compound	space group	case	method	result
Mo4S3Se2Te3	Cm	neutral Mo vacancy (next to 2 S, 2 Se and 2 Te), 24-atom cell, from the pure elements	DFT-LDA	defect formation energy 4.6 eV
GeSiO4	P21/c	(010) surface, 8.6 Å film	HSE06@PBE	ionization energy 9.8 eV